Computed values

[PET-OMAD-S (machine-learned potential)] LaRu3SiSb (P-6m2): bulk modulus B = 162 GPa
[PET-OMAD-S (machine-learned potential)] ordered Mg0.2Zn0.8S (#160): bulk modulus B = 71 GPa
[SCAN] fcc iridium: bulk modulus B = 406 GPa; vs lab value: bulk modulus = 355 GPa (fcc, 300 K)
[PET-OMat-S (machine-learned potential)] Fe6CoPt (P4/mmm): bulk modulus B = 166 GPa